First-principles data

According to r2SCAN+rVV10, In2BaAs2 in P6_3/mmc, #194 has a theoretical band-gap energy of 0.00 eV.

At the r2SCAN level, Ba5Sb3 in P6_3/mcm, #193 (remark: the magnetic order is undecided) shows a net spin moment of 0.12 μ_B/atom.

According to HSE06 with spin-orbit coupling, on the junction's k-mesh, MgCaS2 in R-3m, #166 has a theoretical SOC-included band gap of the junction's host crystal of 3.79 eV.

At the G₀W₀@r2SCAN level, MnP-type PdGe shows a G0W0 electron lifetime at 2 eV of 10.7 fs, a λ_IMFP of electrons at an energy of 2 eV (G0W0) of 8.8 nm, a λ_IMFP of electrons at an energy of 5 eV (G0W0) of 1.5 nm, a hot-hole lifetime at 2 eV (G0W0) of 14.1 fs and a hot-hole inelastic mean free path λ_h at 2 eV from one-shot GW of 6.2 nm.

At the HSE06 level, SnHgCu2Se3S in Cm, #8 shows a theoretical band-gap energy of 0.43 eV.

According to r2SCAN, Ni3Ti2P3 in Pnma, #62 has a volume per atom of 12.7 Å³ per atom.

According to the bands' velocities (r2SCAN, with PBEsol's spin-orbit correction), Sc2SbS in R-3m, #166 (spin-orbit: if heavy) has a plasma energy ħω_p (r2SCAN) of 3.85 eV.

According to r2SCAN, Ti6O(11-22) surface in P-31c, #163 has a surface energy per unit area of 2.07 J m⁻².

At the r2SCAN+rVV10 level, Ga3O7P(11-20) surface in R3m, #160 shows a surface energy per unit area of 2.13 J m⁻².

At the r2SCANh level, Ti6SrO13 in P-1, #2 shows a static dielectric constant of 46.4.

At the r2SCAN+rVV10 level, Ga3Nb3Ti7Sb3 in P-62m, #189 shows a volume per atom of 17.5 Å³ per atom.

At the r2SCAN, Reuss's bound at 300 K level, Hf3BN2 in Immm shows a B_R (300 K, r2SCAN) of 232.4 GPa.

According to r2SCAN+rVV10, MgBa4 in C2/m, #12 (remark: the magnetic order is undecided) has a largest atom-resolved magnetic moment of 0.15 Bohr magnetons, a saturation magnetization of 0.02 T and an abs((N_↑ − N_↓)/(N_↑ + N_↓)) at E_F of 16 %.

At the r2SCAN+rVV10 level, AgInSiS4 in I-4 shows a net spin moment of 0.00 μ_B/atom.

According to r2SCAN, NaPTeO5 in P-1 has an enthalpy of formation of -1.94 eV/atom.

At the derived from AMSET without the carriers' screening of phonons (r2SCAN's bands fitted to HSE06's, with spin-orbit coupling), and from the phonons' Boltzmann equation (r2SCAN+U) level, Cu2BaO2 in I4_1/amd, #141 shows a peak p-type ZT at room temperature with the calculated lattice thermal conductivity of 0.0127.